Q: What does r²SCAN+rVV10 give for manganese aluminum (001) on top of sodium oxide (111)?
A: The shortest interatomic distance across the interface is 3.09 angstrom and the interfacial dipole is 1.38 eV.